## Ti$_{2}$MoGe$_{2}$Si$_{4}$ (space group C222), (001) surface, film thickness 6.5 Å
r²SCAN results
surface formation energy: 2.08 J m⁻²